Simulation summary

With r2SCAN+rVV10, we obtain for Al/Mo co-doped orthorhombic Pbcn HfO$_{2}$ with 12.5% Al and 6.25% Mo on the cation sites (zero pressure, one Hf$_{26}$Al$_{4}$Mo$_{2}$O$_{64}$ SQS) a unit-cell volume per cation site of 35.02 Å³.